DFT results

Within the Wannier-Mott model (on r2SCAN's masses and permittivity), ZnCd2S3 (Cmc21) (remark: by the Wannier-Mott model) is found to have a calculated excitonic binding energy entering the optical bandgap of 0.06 eV.